According to GGA-PBE, Tm3ScO6 (space group R-3) (remark: 4f moments left out) has a magnetic moment of 0.0 μB/atom.
According to r2SCAN+D4, Bi4GeS7 (space group #164) has a magnetic moment of 0.0 μB/atom.
According to r2SCAN+D4, CN2S2Cl2 (space group P2/c) has a magnetic moment of 0.0 μB/atom.
At the r2SCAN+U level, NbScMn2O6 (space group #146) shows a magnetic moment of 0.0 μB/atom.
At the HSE level, BaCa5O6 (space group C2/m) shows a magnetic moment of 0.0 μB/atom.
According to r²SCAN, KCr3SeS4 (space group C2/m) has a magnetic moment of 0.7 μB/atom.
At the rev-vdW-DF2 level, defect chalcopyrite Al2HgTe4 shows a magnetic moment of 0.0 μB/atom.
At the r2SCAN+D4 level, CdOHCl (space group #186) shows a magnetic moment of 0.0 μB/atom.
At the GGA-PBE level, NiVB (space group #63) shows a magnetic moment of 0.0 μB/atom.
According to r2SCAN+rVV10, PtK2At6 (space group #14) has a magnetic moment of 0.0 μB/atom.
According to r²SCAN, TaCo2B3 (space group P6/mmm) has a magnetic moment of 0.0 μB/atom.
At the r2SCAN+U+rVV10 level, Tl3MoCl5 (space group Cmme) shows a magnetic moment of 0.0 μB/atom.
At the GGA-PBEsol level, ScAuO2 (space group #194) shows a magnetic moment of 0.0 μB/atom.
According to r2SCAN+D3, LaSb3F12 (space group P1) has a magnetic moment of 0.0 μB/atom.
According to GGA-PBE, NiScP (space group #194) has a magnetic moment of 0.0 μB/atom.
At the r²SCAN level, Cs3LiSn4 (space group P21) shows a magnetic moment of 0.0 μB/atom.